DFT results

Y₅S₆ (010) in C2/m, No. 12 (5.8 Å slab) was studied in LDA, where its work function equals 3.27 eV. Within GGA-PBEsol, BaCuZn₂ (112̄0) in R3m, No. 160 (6.5 Å slab) is found to have a work function of 2.33 eV. The (0001) surface of Ni3Au2In2 in R-3m (20.0 Å film) was studied in HSEsol, where its work function equals 4.60 eV. Within GGA-PBEsol, a film with its surfaces parallel to the (001) planes of NiHfAs₂ (approximately 13 Å thick, indexed in the unit cell of the ordered structure) is found to have a work function of 4.72 eV. Within r²SCAN+rVV10, ZrNbN (100) in P4/nmm, No. 129 (9.9 Å slab) is found to have a work function of 3.35 eV. Within HISS, Zr₄TiZn (100) in Cmmm, No. 65 (10.8 Å slab) is found to have a work function of 3.65 eV. Within GGA-PBEsol, WPt₅Zn₄ (101) in P4/mmm, No. 123 (8.3 Å slab) is found to have a work function of 5.06 eV. Within HSE, NaSO₂ (001) in P2/c, No. 13 (11.5 Å slab) is found to have a work function of 4.17 eV.